{"formula": "α-aluminum fluoride", "sg": "No. 167", "case": "tantalum at an interstitial site", "xc": "r2SCAN", "remark": "this charge state isn't settled", "closest tantalum–fluorine distance, charge state +3 [Å]": 2.08}
{"formula": "CaF2", "sg": "Fm-3m", "case": "Ta on Ca's site", "xc": "HSE06", "remark": "this charge state isn't settled", "closest tantalum–fluorine distance, charge state -1 [Å]": 2.05, "Δr(Ta) from the lattice site, q = -1 [Å]": 0.66, "closest tantalum–fluorine distance, charge state -2 [Å]": 2.08, "Δr(Ta) from the lattice site, q = -2 [Å]": 0.91, "closest tantalum–fluorine distance, charge state -3 [Å]": 2.25, "Δr(Ta) from the lattice site, q = -3 [Å]": 0.49}